## Al₅SiS₄ (space group #87), at 4 GPa
HSE06 results
density of states within about 0.2 eV of the Fermi energy: 0.217 states/eV per atom

## Zr3AlO (space group Cmcm), +1.5% biaxial strain in the (001) plane
r²SCAN results
density of states within about 0.2 eV of the Fermi energy: 0.508 states/eV per atom
energy relative to the unstrained structure: 5.903 meV/atom
avg. in-plane stress (+ = tension): 3.620 GPa

## La2Rh2PdGa3 (space group Amm2)
GGA-PBEsol results
density of states within about 0.2 eV of the Fermi energy: 0.699 states/eV per atom

## CrNbF₆ (chromium niobium fluoride) (space group #123), spins ferromagnetic
optB88-vdW results
remark: doubtful: the cell isn't fully relaxed
density of states within about 0.2 eV of the Fermi energy: 0.419 states/eV per atom
spin polarisation near the Fermi level: -14.63 %
max. atomic spin moment ms: 3.104 μ_B

## Y₂Ag₄In₃ intermetallic (space group #164)
r²SCAN results
density of states within about 0.2 eV of the Fermi energy: 0.306 states/eV per atom

## BaPt₃Cu₂ intermetallic (space group #191)
GGA-PBEsol results
density of states within about 0.2 eV of the Fermi energy: 0.526 states/eV per atom
G_Hill: 65.90 GPa
E_VRH: 172.0 GPa
C11: 235.0 GPa
C12: 102.3 GPa
C13: 100.9 GPa

## LaNi intermetallic (space group #63), +1% biaxial strain in the (001) plane
HSE06 results
density of states within about 0.2 eV of the Fermi energy: 0.685 states/eV per atom
average Fermi velocity: 4.421 10⁵ m/s

## LaNi₄Pb intermetallic (space group #65), on the lattice of LaNi4Ge
r²SCAN results
density of states within about 0.2 eV of the Fermi energy: 0.561 states/eV per atom

## Nb₅Mo intermetallic (space group #164)
r2SCAN+SOC results
density of states within about 0.2 eV of the Fermi energy: 1.212 states/eV per atom

## YFe₂S₆ (yttrium iron sulfide) (space group #162)
r²SCAN results
density of states within about 0.2 eV of the Fermi energy: 0.776 states/eV per atom
spin polarisation near the Fermi level: -19.05 %
max. atomic spin moment ms: 2.091 μ_B

## Ir₃Cu₂ intermetallic (space group #166)
BLYP results
density of states within about 0.2 eV of the Fermi energy: 0.930 states/eV per atom

## GeS (space group Pmma)
rev-vdW-DF2 results
density of states within about 0.2 eV of the Fermi energy: 0.082 states/eV per atom

## Sc₄AsSe₃ (space group #139)
LDA results
density of states within about 0.2 eV of the Fermi energy: 0.517 states/eV per atom

## U₂Pt₂Sn intermetallic (space group #127)
PBEsol+SOC results
density of states within about 0.2 eV of the Fermi energy: 2.203 states/eV per atom
max. atomic spin moment ms: 1.341 μ_B
magnitude of the largest atomic orbital magnetic moment: 1.900 μ_B

## Cu₃SbSe₄ (space group #121), -0.75% biaxial strain in the (110) plane
GGA-PBEsol results
density of states within about 0.2 eV of the Fermi energy: 0.320 states/eV per atom
energy relative to the unstrained structure: 0.831 meV/atom
avg. in-plane stress (+ = tension): -0.732 GPa

## Sr₂TcO₄ (strontium technetium oxide) (space group #139)
r²SCAN results
density of states within about 0.2 eV of the Fermi energy: 0.308 states/eV per atom